Calculated properties

bismuth thioiodide [P-3m1, No. 164]
functional: rev-vdW-DF2
density: 6.25 g/cm³
experiment: BiSI (paraelectric phase I, Pnma): density 6.75 g/cm³ (X-ray density)

GdScN2 [R-3m]
functional: r2SCAN
density: 7.17 g/cm³
cohesive energy: 6.30 eV/atom
states at Fermi level: 0.019 per eV per atom